Simulation summary

According to SCAN, MgCl2 (Pnnm) has a computed smallest direct gap of 5.847 eV. Measurements on MgCl2 (R-3m) find a band gap of 9.2 eV.
At the revPBE level, GeSiO4 (F-43m) shows a computed smallest direct gap of 3.558 eV.